crystal	method	remark	result
Pnma YF3(101)/P-3m1 La2O3(0001)	r2SCAN+rVV10	-	ideal work of separation 1.25 J/m^2; shortest nearest-neighbour distance across the interface 2.14 Å; interfacial dipole energy 0.80 eV
P63/mmc V2AlC(0001)/I4/m XeIF7(112)	r2SCAN+rVV10	this method failed a lab check: work of separation	ideal work of separation 5.30 J/m^2
Pm-3m Ti3AlC(111)/Immm CsS(010)	r2SCAN+rVV10	this method failed a lab check: work of separation	ideal work of separation 1.55 J/m^2
Cu(001) in contact with B-terminated aluminium diboride-structured ScB2(11−21)	r2SCAN+rVV10	-	ideal work of separation 3.53 J/m^2; W_adh (upper limit 2 × metal surface energy) 3.53 J/m^2; θ_c 42 degrees; interface distance d_int 1.31 Å
W(110) on Nb2C(0001) (anti-CdI2 structure)	r2SCAN+rVV10	-	ideal work of separation 5.67 J/m^2; W_adh (upper limit 2 × metal surface energy) 5.67 J/m^2; θ_c 63 degrees; interface distance d_int 2.41 Å
F-43m Li2AgSb(100) on P21/c ZrO2(11-1)	r2SCAN+rVV10	-	ideal work of separation 0.90 J/m^2; shortest nearest-neighbour distance across the interface 1.87 Å; interfacial dipole energy -0.18 eV
P-31c Ti6O(10-10) on P42/mnm IrO2(101)	r2SCAN+rVV10	-	ideal work of separation 6.55 J/m^2; shortest nearest-neighbour distance across the interface 1.89 Å; Φ(Ti6O) − Φ(IrO2) -2.12 eV
R-3m PdCoO2(01-12)/P6/mmm TaB2(10-11)	r2SCAN+rVV10	-	ideal work of separation 2.17 J/m^2; shortest nearest-neighbour distance across the interface 1.48 Å; Φ(PdCoO2) − Φ(TaB2) 0.55 eV
Cmc21 BaZnF4(110)/P-3m1 Cs2PtC2(10-10)	r2SCAN+rVV10	-	ideal work of separation 0.81 J/m^2; shortest nearest-neighbour distance across the interface 2.12 Å; interfacial dipole energy 3.10 eV
Fm-3m TaN(100) on R3c LiNbO3(11-20)	r2SCAN+rVV10	this method failed a lab check: work of separation	ideal work of separation 2.06 J/m^2
I4/mmm TiH2(112)/Fm-3m GeTe(100)	r2SCAN+rVV10	this method failed a lab check: work of separation	ideal work of separation 1.32 J/m^2
I41/amd YSi2(103)/Pnma MoO3(100)	r2SCAN+rVV10	this method failed a lab check: work of separation	ideal work of separation 1.33 J/m^2